Calculated properties

r2SCAN run on Si vacancy near the interface of SiO2 on 4H-SiC(11-20), interface 2, 5.3 Å deep in SiC (4H polytype), site with C coordination number 4 (remark: one site in one model; shallow levels aren't counted; the defect moves or rebonds away from this site) finished: favoured charge state with the Fermi energy at the 4H-SiC VBM = 2 e, q(EF = EC), 4H-SiC = -3 e